DFT results

We ran LDA on WS2 (P63/mmc) (+1.5% biaxial strain in the (0001) plane) and found that its calculated E$_{g}$ (direct) is 1.678 eV. When unstrained WS2 (P63/mmc) is measured, the smallest direct gap is 2.0 eV (300 K, A exciton transition energy, exciton binding not added).
When HfGeSi2O8 (I-4m2) is calculated with MS2, the calculated E$_{g}$ (direct) is 1.935 eV.
We ran PBE0@PBE on Sr$_{3}$PbF$_{8}$ (#221) (on the lattice of Ca3PbF8) and found that its calculated E$_{g}$ (direct) is 7.875 eV.
We ran PBEsol on YSc$_{2}$GaN$_{4}$ (#119) (on the lattice of YSc2InN4) and found that its calculated E$_{g}$ (direct) is 0.444 eV.
We ran mBJ on Zn7S4Se3 (R3m) (+1.6% biaxial strain in the (0001) plane) and found that its calculated E$_{g}$ (direct) is 2.918 eV.
When SrCaHf$_{2}$O$_{6}$ (#121) is calculated with LDA, the calculated E$_{g}$ (direct) is 4.133 eV.
We ran LDA on W2Mo2STe7 (Pm) (+2% uniaxial strain along [100]) and found that its calculated E$_{g}$ (direct) is 0.696 eV.
When BeZnO$_{2}$ (#156) is calculated with PBE0@PBE, the calculated E$_{g}$ (direct) is 4.704 eV.
We ran HSE06@PBE on rhombohedral Al$_{4}$C$_{3}$ (-1.6% biaxial strain in the (0001) plane) and found that its calculated E$_{g}$ (direct) is 3.020 eV.
We ran GW (G0W0@PBE) on rock-salt PbTe (-0.5% biaxial strain in the (110) plane) and found that its calculated E$_{g}$ (direct) is 1.139 eV. In the lab, unstrained PbTe (rocksalt, Fm-3m) shows a smallest direct gap of 0.32 eV (300 K).
We ran PBE0 on GeSi$_{2}$O$_{6}$ (#21) and found that its calculated E$_{g}$ (direct) is 7.361 eV.
We ran HSE06@PBE on YLaSi$_{2}$O$_{7}$ (#5) and found that its calculated E$_{g}$ (direct) is 6.754 eV.
We ran PBEsol on In$_{3}$P$_{2}$As (#119) (-0.8% biaxial strain in the (100) plane) and found that its calculated E$_{g}$ (direct) is 0.236 eV.
We ran PBE0@PBE on Na$_{4}$PbO$_{4}$ (#2) and found that its calculated E$_{g}$ (direct) is 3.549 eV.
We ran HSE06@PBE on Li$_{2}$TaNbO$_{6}$ (#146) (-1% biaxial strain in the (0001) plane) and found that its calculated E$_{g}$ (direct) is 5.532 eV.
We ran PBEsol on ZnSeO$_{3}$ (#61) (+1.5% uniaxial strain along [100]) (remark: doubtful: the k-points may have missed a band edge, or a crossing of bands) and found that its calculated E$_{g}$ (direct) is 4.084 eV.
When Sr$_{2}$BiTaO$_{6}$ (#148) (+3% biaxial strain in the (0001) plane) is calculated with PBEsol, the calculated E$_{g}$ (direct) is 2.152 eV.
We ran r²SCAN on a sheet of HfTiS6 (-2% biaxial strain in its plane) and found that its calculated E$_{g}$ (direct) is 0.642 eV.
When ordered Sc$_{0.5}$Ga$_{0.5}$N (#156) (-1% biaxial strain in the (11-20) plane) is calculated with PBE, the calculated E$_{g}$ (direct) is 2.136 eV.
When AlBNP (P-6m2) is calculated with PBE+D3, the calculated E$_{g}$ (direct) is 0.569 eV.
We ran mBJ on InTaO4 (Cmmm) and found that its calculated E$_{g}$ (direct) is 4.051 eV.
We ran LDA (VWN) on SnGeSi2O8 (Cmm2) and found that its calculated E$_{g}$ (direct) is 2.394 eV.
When GaAl$_{3}$As$_{3}$Sb (#8) (+1.5% shear strain between [001] and [010]) is calculated with HSE06@PBE, the calculated E$_{g}$ (direct) is 1.701 eV.
When LaF3 (Pnma) (+0.5% uniaxial strain along [100]) is calculated with HSE06+D3(BJ)-ATM, the calculated E$_{g}$ (direct) is 9.631 eV. In the lab, unstrained LaF3 (P-3c1) shows a band gap of 9.7 eV.
We ran PBEsol on SnSi$_{2}$O$_{6}$ (#21) (+1.2% uniaxial strain along [010]) and found that its calculated E$_{g}$ (direct) is 3.256 eV.
We ran rSCAN on HgSO$_{4}$ (#31) and found that its calculated E$_{g}$ (direct) is 2.179 eV.
When a two-dimensional crystal of In4S2SeTe is calculated with HSE06@PBE, the calculated E$_{g}$ (direct) is 1.871 eV.
When Mg2Zn2SSe3 (P3m1) is calculated with PBE0@PBE, the calculated E$_{g}$ (direct) is 3.650 eV.
We ran PBE on Ga$_{3}$AlSb$_{2}$As$_{2}$ (#25) and found that its calculated E$_{g}$ (direct) is 0.182 eV.
When LaGaSc$_{2}$O$_{6}$ (#146) is calculated with HSE06, the calculated E$_{g}$ (direct) is 6.210 eV.
We ran r2SCAN+rVV10 on TiHf$_{2}$S$_{4}$Se$_{2}$ (#164) (remark: doubtful: the gap is so narrow that the bands may be crossed or inverted) and found that its calculated E$_{g}$ (direct) is 0.184 eV.
When HfZrGe$_{2}$O$_{8}$ (#82) (-1% uniaxial strain along [110]) is calculated with PBE, the calculated E$_{g}$ (direct) is 4.059 eV.